Task: estimate the r²SCAN result for Be (P6₃/mmc) (in shear on (0001) along [2-1-10], other stresses relaxed).
Answer: Be–Be distance for the most elongated Be–Be neighbor pair under 0% shear strain 2.212 Å, Be–Be distance for the most elongated Be–Be neighbor pair under 1.4% shear strain 2.225 Å, Be–Be distance for the most elongated Be–Be neighbor pair under 3.5% shear strain 2.247 Å, Be–Be distance for the most elongated Be–Be neighbor pair under 7% shear strain 2.288 Å, Be–Be distance for the most elongated Be–Be neighbor pair under 10.5% shear strain 2.333 Å and Be–Be distance for the most elongated Be–Be neighbor pair under 14% shear strain 2.381 Å